First-principles data

W3Fe5 in Im-3m, No. 229 by AM05 => density of states within about 0.2 eV of the Fermi energy 1.089 states/eV per atom, electron spin polarization in an energy window around E_F 35.21 %, largest local spin magnetic moment μ_spin 2.437 Bohr magnetons
WCrN2 in Pmm2, No. 25, -2% uniaxial strain along [010] by r2SCAN => density of states within about 0.2 eV of the Fermi energy 0.614 states/eV per atom, Fermi velocity averaged over the Fermi surface 3.323 10⁵ m/s, ΔE vs. the undeformed cell 8.042 meV/atom, uniaxial stress (+ tensile, − compressive) -13.95 GPa
1T-platinum(IV) selenide by r2SCAN+D3(BJ) (remark: doubtful: it relaxed to a cell whose proportions differ from the given one's by over 8%) => density of states within about 0.2 eV of the Fermi energy 0.112 states/eV per atom
Sn2Si2CGe3 in Amm2, No. 38, +1.5% uniaxial strain along [010] by LDA => density of states within about 0.2 eV of the Fermi energy 0.121 states/eV per atom
Ni2CoIrSi4 in Pm, No. 6, on the lattice of IrPdNi2Si4 by PBEsol => density of states within about 0.2 eV of the Fermi energy 0.353 states/eV per atom
face-centered cubic elemental potassium by WC => density of states within about 0.2 eV of the Fermi energy 0.754 states/eV per atom, Fermi velocity averaged over the Fermi surface 8.128 10⁵ m/s
AsTe in Fm-3m, No. 225, -0.5% biaxial strain in the (111) plane by PBE (remark: doubtful) => density of states within about 0.2 eV of the Fermi energy 0.572 states/eV per atom, Fermi velocity averaged over the Fermi surface 14.29 10⁵ m/s
Nb2W in P-3m1, No. 164 by PW91 => density of states within about 0.2 eV of the Fermi energy 0.840 states/eV per atom
Ti3Hf2C2N3 in I4/mmm, +1.6% biaxial strain in the (001) plane by optB86b-vdW => density of states within about 0.2 eV of the Fermi energy 0.370 states/eV per atom, ΔE vs. the undeformed cell 9.361 meV/atom, average of the two in-plane principal stresses (tension taken as positive) 8.827 GPa
rock-salt TiN in Fm-3m by PBEsol => density of states within about 0.2 eV of the Fermi energy 0.401 states/eV per atom, Fermi velocity averaged over the Fermi surface 7.365 10⁵ m/s
layered perovskite MoSr2O4 by r2SCAN => density of states within about 0.2 eV of the Fermi energy 0.331 states/eV per atom
magnesium silicon diphosphide in R-3m, No. 166 by PBEsol => density of states within about 0.2 eV of the Fermi energy 0.378 states/eV per atom, Fermi velocity averaged over the Fermi surface 5.795 10⁵ m/s
WZrSi4 in F222, No. 22, on the lattice of TiWSi4 by PBE => density of states within about 0.2 eV of the Fermi energy 0.284 states/eV per atom
TaInSe4 in P-6m2, No. 187 by r2SCAN+rVV10 => density of states within about 0.2 eV of the Fermi energy 0.771 states/eV per atom
sederholmite (nickel monoselenide) by PBEsol => density of states within about 0.2 eV of the Fermi energy 0.632 states/eV per atom, Fermi velocity averaged over the Fermi surface 4.240 10⁵ m/s
vanadium(IV) telluride, sheet, +1.5% uniaxial strain in its plane, at right angles to a shortest lattice vector by PBE (remark: doubtful) => density of states within about 0.2 eV of the Fermi energy 0.641 states/eV per atom, electron spin polarization in an energy window around E_F 21.19 %